First-principles data

rev-vdW-DF2 gives OH/TiC(100), clean surface (molecular adsorption, coverage 0.82 nm⁻²) (remark: at best metastable, as a reacted form is lower in r2SCAN+rVV10) a shortest O-Ti bond length between adsorbate and surface of 1.85 Å.